Computed values

Compound & Case & Functional & Remark & Result \\
\hline
amorphous Si3N4 with surface densities of 4.3 NH2 and 4.3 NH per nm² & reaction N-H* + MoCl5 → N-MoCl4* + HCl at a full inhibitor layer of CF3COOH (bound by CF3COOH + NH2* → C2O2F3* + NH3; 3.4 per nm²), less one molecule per cell,, simulation cell cross-section 1.16 nm² & optB88-vdW//r2SCAN+rVV10 & not checked against measurements; its edge-sharing tetrahedra may be unusually reactive; one patch of a glass that a learned potential made; the slab has a lower form & E_TS relative to the separated reactants 0.07 eV; reaction barrier from the adsorbed state 1.28 eV; shift of the transition-state energy by the inhibitor, inhibited less uninhibited surface, each at its best site 1.09 eV; adsorbed-product state energy with respect to the isolated reactants -0.14 eV; overall energy change of reaction from isolated reactants to isolated products -0.08 eV \\
bare Ru(0001) & reaction CCTBA → C12H9Co2O6* + H* (by C-H scission; CCTBA = dicobalt hexacarbonyl tert-butylacetylene), 1.01 nm² cell & r2SCAN+rVV10 & this method missed its lab check on barriers & E_TS relative to the separated reactants -7.03 eV \\
OH-terminated amorphous HfO2 (6.7 OH nm⁻²) & reaction O-H* + Hf(OtBu)4 → O-Hf(OtBu)3* + tBuOH (Hf(OtBu)4 = tetrakis(tert-butoxo)hafnium) at a full inhibitor layer of ethanol (bound by EtOH + OH* → C2H5O* + H2O; 5.9 per nm²), simulation cell cross-section 1.19 nm² & r2SCAN+rVV10 & not checked against measurements; a lower path may exist; from a constrained structure, not a true saddle; one patch of a glass that a learned potential made & E_TS relative to the separated reactants 4.45 eV; shift of the transition-state energy by the inhibitor, inhibited less uninhibited surface, each at its best site 6.52 eV \\
non-crystalline SiC hydrogenated to 42 at.% H (cell formula Si40C44H60) & reaction Si-Si + NH3 → Si-NH2 + H-Si of one molecule with one Si-Si bond, one representative bond, r = 2.31 Å, attacked atom Si (neighbors H ×1, C ×2, Si ×1), leaving atom Si (neighbors C ×2, Si ×2, angles to the bond 103°/113°/114°) & PBE0-D3(BJ) on r2SCAN+rVV10 geometries & barely checked against measurements; the glass is a bond-switching model; other bonds change too; probably about 0.2 eV too low, to judge by coupled cluster on molecules & energy of the activated complex relative to the free gas and the bare glass 2.95 eV; activation barrier ΔE‡ referenced to the molecule's most stable precursor state at the bond 3.05 eV \\
OH-terminated amorphous SiO2 (4.1 OH nm⁻²) & reaction [C4H9O3P]H* + HfCl4 → [C4H9O3P]HfCl3* + HCl at a full inhibitor layer of butylphosphonic acid (bound by BuPO3H2 + OH* → PC4H10O3* + H2O; 3.4 per nm²), less one molecule per cell,, simulation cell cross-section 1.45 nm² & r2SCAN+rVV10 & not checked against measurements; from a constrained structure, not a true saddle; one patch of a glass that a learned potential made; the constraint may raise the top; the products lie above the transition state; the slab has a lower form & E_TS relative to the separated reactants -1.75 eV \\
amorphous sp²-bonded BN & reaction B-N + H2 → B-H + H-N of one molecule with one B-N bond, lowest found in a search over such bonds & rev-vdW-DF2 on r2SCAN+rVV10 geometries & barely checked against measurements; the glass is a bond-switching model; probably about 0.2 eV too low, to judge by coupled cluster on molecules; the H passes by way of another atom & energy of the activated complex relative to the free gas and the bare glass 0.18 eV \\
OH-terminated amorphous Al2O3 (7.2 OH nm⁻²) & reaction [C6H6N]* + AlMe2(OiPr) → Me* + [C6H6N]AlMe(OiPr) (AlMe2(OiPr) = isopropoxodimethylaluminium) at a full inhibitor layer of aniline (bound by aniline + OH* → C6H6N* + H2O; 4.5 per nm²), simulation cell cross-section 1.11 nm² & HSE06-D3(BJ)//r2SCAN+rVV10 & not checked against measurements; a higher saddle may lie on the way; an unconfirmed saddle; one patch of a glass that a learned potential made; the slab has a lower form & E_TS relative to the separated reactants 2.25 eV; reaction barrier from the adsorbed state 2.80 eV \\
TiN(111), with a full layer of O in the places of the next N, and H on one O in three, carrying the product of O-H* + MoCl5 → O-MoCl4* + HCl & reaction MoCl4* + H2 → MoHCl3* + HCl, simulation cell cross-section 0.93 nm² & r2SCAN+rVV10 & not checked against measurements; a higher saddle may lie on the way; an unconfirmed saddle; the precursor's own reaction is doubtful & E_TS relative to the separated reactants 0.86 eV \\
SiBCN (amorphous, 8 at% H, model formula Si28B24N54C8H10) & reaction B-N + H2O → B-OH + H-N of one molecule with one B-N bond, at one 1.44 Å bond picked for a low product, with the attacked B bonded to 2 N and 1 C, and the leaving N to 1 H and 2 B at angles of 104° and 114° to the bond & rev-vdW-DF2 on r2SCAN+rVV10 geometries & barely checked against measurements; the glass is a bond-switching model; this glass's gap and easiest reactions may be those of defects; probably about 0.2 eV too low, to judge by coupled cluster on molecules & energy of the activated complex relative to the free gas and the bare glass 1.15 eV; activation barrier ΔE‡ referenced to the molecule's most stable precursor state at the bond 1.30 eV \\
clean (110) facet of W & reaction Mo(C6H6)2 → C12H11Mo* + H* (by C-H scission) at a full inhibitor layer of aniline (bound by aniline → C6H6N* + ½ H2; 2.0 per nm²), less one molecule per cell,, simulation cell cross-section 1.48 nm² & rev-vdW-DF2//r2SCAN+rVV10 & not checked against measurements; a structure isn't fully relaxed; an unconfirmed saddle & E_TS relative to the separated reactants -3.40 eV; shift of the transition-state energy by the inhibitor, inhibited less uninhibited surface, each at its best site -0.21 eV \\
clean (110) facet of Mo & reaction MoCl5 → MoCl4* + Cl* at a full inhibitor layer of pyrrole (bound by pyrrole → C4H4N* + ½ H2; 4.6 per nm²), simulation cell cross-section 1.54 nm² & optB88-vdW//r2SCAN+rVV10 & not checked against measurements; the inhibitors move aside, over an unknown barrier; the top may be a constrained point on the way into the layer & E_TS relative to the separated reactants -0.42 eV \\
clean (0001) facet of Co & reaction MoCl5 → MoCl5* (between the inhibitors) at a full inhibitor layer of acetylacetone (enol) (bound by Hacac → C5H7O2* + ½ H2; 2.7 per nm²), simulation cell cross-section 1.47 nm² & rev-vdW-DF2//r2SCAN+rVV10 & not checked against measurements; the inhibitors move aside, over an unknown barrier; the top may be a constrained point on the way into the layer & E_TS relative to the separated reactants 0.37 eV \\
clean (111) facet of Cu & reaction HfCp2Cl2 → Hf(C5H5)2Cl* + Cl* (HfCp2Cl2 = dichlorobis(cyclopentadienyl)hafnium) at a full inhibitor layer of acetylacetone (enol) (bound by Hacac → C5H7O2* + ½ H2; 2.7 per nm²), less one molecule per cell,, simulation cell cross-section 1.48 nm² & r2SCAN+rVV10 & not checked against measurements; a lower path may exist; the inhibitors move aside, over an unknown barrier & E_TS relative to the separated reactants -0.46 eV; reaction barrier from the adsorbed state 0.57 eV; shift of the transition-state energy by the inhibitor, inhibited less uninhibited surface, each at its best site 0.25 eV \\
amorphous Si44N62H26 (a model of SiN:H at 20 at.% H concentration) & reaction Si-N + H2S → Si-SH + H-N of one molecule with one Si-N bond, average of 3 typical bonds & PBE0-D3(BJ) on r2SCAN+rVV10 geometries & barely checked against measurements; the glass is a bond-switching model; probably about 0.2 eV too low, to judge by coupled cluster on molecules; many such bonds gave no path; at some sites the attacked bond doesn't fully break; at some sites it includes a lasting rearrangement of the glass; at some sites a higher saddle may lie on the way & energy of the activated complex relative to the free gas and the bare glass 2.47 eV \\
organosilicate glass (SiCOH) with 25% of its bridges as Si-CH2-Si (Si32C16O48H32 model) & reaction Si-C + HCl → Si-Cl + H-C of one molecule with one Si-C bond, at a typical Si–C linkage of 1.84 Å, target Si bonded to 3 O and 1 C, leaving C to 2 H and 2 Si, with Si–C–X angles of 105°, 106° and 132° & r2SCAN on r2SCAN+rVV10 geometries & barely checked against measurements; the glass is a bond-switching model; probably about 0.2 eV too low, to judge by coupled cluster on molecules & energy of the activated complex relative to the free gas and the bare glass 1.91 eV; activation barrier ΔE‡ referenced to the molecule's most stable precursor state at the bond 2.08 eV \\
2×1-reconstructed Si(100) with both atoms of each dimer terminated by one H apiece & reaction Si-H* + Ru(tmm)(CO)3 → Si-Ru(CO)3(tmm·H)* (Ru(tmm)(CO)3 = tricarbonyl(trimethylenemethane)ruthenium) at a full inhibitor layer of butylphosphonic acid (bound by BuPO3H2 + H* → PC4H10O3* + H2; 5.1 per nm²), less one molecule per cell,, simulation cell cross-section 1.18 nm² & r2SCAN+rVV10 & not checked against measurements; a surface atom is drawn up, over an unknown barrier; from a constrained structure, not a true saddle; other bonds change too & E_TS relative to the separated reactants 5.57 eV; reaction barrier from the adsorbed state 6.19 eV; shift of the transition-state energy by the inhibitor, inhibited less uninhibited surface, each at its best site 4.38 eV \\
OH-terminated amorphous TiO2 (4.1 OH nm⁻²) & reaction O-H* + HfCl4 → O-HfCl3* + HCl at a full inhibitor layer of 3-hexyne (bound by hexyne + H* → C6H11*; 2.7 per nm²), simulation cell cross-section 1.46 nm² & optB88-vdW//r2SCAN+rVV10 & not checked against measurements; a higher saddle may lie on the way; an unconfirmed saddle; one patch of a glass that a learned potential made & E_TS relative to the separated reactants -1.10 eV; reaction barrier from the adsorbed state 0.74 eV; shift of the transition-state energy by the inhibitor, inhibited less uninhibited surface, each at its best site 0.29 eV \\
amorphous Si2N2O surface model with NH2, OH and NH groups at respective areal densities of 1.7, 3.4 and 3.4 nm⁻² & reaction MoF6 → MoF5* + F* (opening one of the surface's Si-N bonds), simulation cell cross-section 1.18 nm² & rev-vdW-DF2//r2SCAN+rVV10 & r2SCAN+rVV10 missed its lab check on barriers; a higher saddle may lie on the way; its edge-sharing tetrahedra may be unusually reactive; one patch of a glass that a learned potential made; the slab has a lower form & E_TS relative to the separated reactants 0.50 eV \\
a-WO3 surface (4.1 OH nm⁻²) representing the native oxide of tungsten & reaction Hf(NMe2)4 → HfC8H24N4(H2)* (in which the surface's O-H bond parts, with what it took from the surface in brackets; Hf(NMe2)4 = tetrakis(dimethylamido)hafnium) at a full inhibitor layer of trimethoxy(propyl)silane (bound by Si(nPr)(OMe)3 + H* → SiC5H13O2* + CH4O; 2.0 per nm²), less one molecule per cell,, simulation cell cross-section 1.46 nm² & HSE06-D3(BJ)//r2SCAN+rVV10 & not checked against measurements; from a constrained structure, not a true saddle; one patch of a glass that a learned potential made & E_TS relative to the separated reactants 2.74 eV; reaction barrier from the adsorbed state 3.87 eV \\
Si-rich hydrogenated amorphous silicon nitride (a-SiN:H, 13 at.% H, Si52N56H16 supercell) & reaction Si-H + HF → Si-F + H2 of one molecule with one Si-H bond, for a single site chosen for its low-energy product, bond length 1.49 Å, the Si under attack bound to 1 H and 3 N and the departing H to 1 Si & r2SCAN on r2SCAN+rVV10 geometries & barely checked against measurements; the glass is a bond-switching model; probably about 0.2 eV too low, to judge by coupled cluster on molecules & energy of the activated complex relative to the free gas and the bare glass 1.20 eV; activation barrier ΔE‡ referenced to the molecule's most stable precursor state at the bond 1.26 eV \\
hydrogenated amorphous Si network (H12Si108) in which 10% of the atoms are H & reaction Si-H + H2O → Si-OH + H2 of one molecule with one Si-H bond, at one 1.5 Å bond picked for a low transition state, with the attacked Si bonded to H at 1.50, Si at 2.32, Si at 2.37 and Si at 2.38 Å, and the leaving H to 1 Si & r2SCAN on r2SCAN+rVV10 geometries & barely checked against measurements; a learned potential made the glass; other bonds change too; some cells of the glass have a lower form; probably about 0.2 eV too low, to judge by coupled cluster on molecules & energy of the activated complex relative to the free gas and the bare glass 1.62 eV \\
amorphous Ta2O5 with 4.7 OH per nm² & reaction O-H* + MoO2Cl2 → O-MoO2Cl* + HCl at a full inhibitor layer of bis(dimethylamino)dimethylsilane (bound by SiMe2(NMe2)2 + H* → SiC4H12N* + C2H7N; 3.1 per nm²), less one molecule per cell,, 1.27 nm² cell & optB88-vdW//r2SCAN+rVV10 & not checked against measurements; one patch of a glass that a learned potential made; the slab has a lower form & E_TS relative to the separated reactants -0.15 eV; reaction barrier from the adsorbed state 0.42 eV; shift of the transition-state energy by the inhibitor, inhibited less uninhibited surface, each at its best site 1.10 eV; adsorbed-product state energy with respect to the isolated reactants -0.64 eV; overall energy change of reaction from isolated reactants to isolated products -0.33 eV \\
amorphous MoO3 with 4.1 OH per nm² (a model of molybdenum's native oxide) & reaction O-H* + HfCl4 → O-HfCl3* + HCl at a full inhibitor layer of acetic acid (bound by AcOH + OH* → C2H3O2* + H2O; 4.1 per nm²), less one molecule per cell,, 1.46 nm² cell & ωB97M-V//r2SCAN+rVV10 & not checked against measurements; a structure isn't fully relaxed; from a constrained structure, not a true saddle; one patch of a glass that a learned potential made; the reference layer relaxed to a lower form; the true top may be higher & E_TS relative to the separated reactants -0.68 eV; reaction barrier from the adsorbed state 0.49 eV; shift of the transition-state energy by the inhibitor, inhibited less uninhibited surface, each at its best site -0.24 eV \\
organosilicate glass (SiCOH) with two methyl groups to three Si (modelled as Si27C18O45H54) & reaction Si-CH3 + HF → Si-F + CH4 of one molecule with one Si-CH3 bond, at one 1.83 Å bond picked for a low transition state, with the attacked Si bonded to 3 O and 1 C, and the leaving C to 3 H and 1 Si at angles of 110°, 111° and 113° to the bond & PBE0-D3(BJ) on r2SCAN+rVV10 geometries & barely checked against measurements; the glass is a bond-switching model; probably about 0.2 eV too low, to judge by coupled cluster on molecules & energy of the activated complex relative to the free gas and the bare glass 1.45 eV; activation barrier ΔE‡ referenced to the molecule's most stable precursor state at the bond 1.81 eV \\